crystal & space group & theory & result \\
\hline
HfSi6 & Cmcm & r2SCAN meta-GGA & ΔE_f -0.20 eV/atom \\
monoclinic NaVO5As & P2_1/c & r2SCAN+U & bulk modulus B_0 88 GPa \\